Task: estimate the r2SCAN meta-GGA result for Ni3Sc in #221.
Answer: density 7.41 g/cm³, energy above competing phases 38 meV/atom, cohesive energy 4.86 eV/atom and states at Fermi level 0.72 per eV per atom

Task: estimate the r2SCAN+rVV10 result for MgV8O20 in Pm.
Answer: density 3.53 g/cm³, energy above competing phases 45 meV/atom, cohesive energy 5.95 eV/atom and states at Fermi level 0.24 per eV per atom

Task: estimate the DFT (PBEsol) result for VTi3C4 in #65.
Answer: density 5.26 g/cm³, energy above competing phases 12 meV/atom and states at Fermi level 0.31 per eV per atom

Task: estimate the r2SCAN+rVV10 result for AgV3O8 in C2/m.
Answer: density 4.00 g/cm³, energy above competing phases 83 meV/atom and cohesive energy 5.56 eV/atom

Task: estimate the r2SCAN meta-GGA result for Co2GdB2C in #139.
Answer: density 7.85 g/cm³, energy above competing phases 41 meV/atom, cohesive energy 5.96 eV/atom and states at Fermi level 0.37 per eV per atom

Q: What does r2SCAN meta-GGA give for GaY2Se in #63?
A: The density is 5.68 g/cm³, the energy above competing phases is -7 meV/atom, the cohesive energy is 4.84 eV/atom and the states at Fermi level is 0.39 per eV per atom.

Q: What does r2SCAN meta-GGA give for GaInCu2Te4 in #82?
A: The density is 5.92 g/cm³, the energy above competing phases is 4 meV/atom and the cohesive energy is 3.11 eV/atom.

Q: What does r2SCAN+rVV10 give for NaH2AsO4·H2O in #11?
A: The density is 2.74 g/cm³, the energy above competing phases is -4 meV/atom and the cohesive energy is 3.88 eV/atom.
Experiment gives NaH2AsO4(H2O) (orthorhombic) a density of 2.535 g/cm³.

Task: estimate the r2SCAN+U result for Bi25FeO39 in P1.
Answer: density 9.12 g/cm³ and energy above competing phases 5 meV/atom

Task: estimate the r2SCAN meta-GGA result for Th3AsN3 in R-3.
Answer: density 8.86 g/cm³, energy above competing phases 3 meV/atom and cohesive energy 6.83 eV/atom

Q: What does r2SCAN+rVV10 give for Tl9SbTe6 in #79?
A: The density is 8.73 g/cm³, the energy above competing phases is -16 meV/atom and the cohesive energy is 2.75 eV/atom.

Q: What does r2SCAN+rVV10 give for TaCu3Te2Se2 in #35?
A: The density is 6.80 g/cm³, the energy above competing phases is 2 meV/atom and the cohesive energy is 4.30 eV/atom.

Q: What does HSE06+D3 give for TlNdTe4 in P4/nbm?
A: The density is 7.42 g/cm³ and the energy above competing phases is 26 meV/atom.

Q: What does r2SCAN meta-GGA give for copper zinc silicon sulfide in #31?
A: The density is 4.04 g/cm³, the energy above competing phases is -15 meV/atom and the cohesive energy is 3.89 eV/atom.
Measurements on it find a density of 3.964 g/cm³ (orthorhombic, calculated from X-ray cell).

Q: What does r2SCAN meta-GGA give for Sc5TiN4 in C2/m?
A: The density is 4.05 g/cm³, the energy above competing phases is 88 meV/atom, the cohesive energy is 6.07 eV/atom and the states at Fermi level is 0.35 per eV per atom.

Task: estimate the r2SCAN meta-GGA result for Gd2Sn2O7 in Fd-3m.
Answer: density 7.67 g/cm³, energy above competing phases -91 meV/atom and cohesive energy 5.93 eV/atom

Q: What does r2SCAN meta-GGA give for one-dimensional long-period superstructure Cu3Pd in #123?
A: The density is 9.96 g/cm³, the energy above competing phases is -14 meV/atom, the cohesive energy is 4.04 eV/atom and the states at Fermi level is 0.26 per eV per atom.

Q: What does r2SCAN+rVV10 give for CdI2-type hafnium disulfide?
A: The density is 6.00 g/cm³ and the cohesive energy is 6.09 eV/atom.
When it is measured, the density is 6.03 g/cm³ (hexagonal, theoretical density).

Q: What does HSE06 hybrid DFT give for FeCu7Sr16O28 in #1?
A: The density is 5.39 g/cm³ and the energy above competing phases is 32 meV/atom.

Task: estimate the r2SCAN+rVV10 result for Bi4As2S3 in P-3m1.
Answer: density 7.37 g/cm³, energy above competing phases 39 meV/atom, cohesive energy 3.07 eV/atom and states at Fermi level 0.07 per eV per atom

Q: What does r2SCAN meta-GGA give for Cd2HgY in #63?
A: The density is 9.22 g/cm³, the energy above competing phases is 11 meV/atom, the cohesive energy is 2.07 eV/atom and the states at Fermi level is 0.48 per eV per atom.

Q: What does vdW-DF3-opt2 give for Ta5Se2 in I4/mmm?
A: The density is 13.49 g/cm³, the energy above competing phases is 3 meV/atom and the states at Fermi level is 0.63 per eV per atom.

Task: estimate the r2SCAN+rVV10 result for Ga3CuZr2 in #8.
Answer: density 7.57 g/cm³, energy above competing phases -7 meV/atom, cohesive energy 4.81 eV/atom and states at Fermi level 0.33 per eV per atom

Task: estimate the r2SCAN meta-GGA result for pyrochlore calcium pyroantimonate.
Answer: density 5.23 g/cm³, energy above competing phases 27 meV/atom and cohesive energy 4.98 eV/atom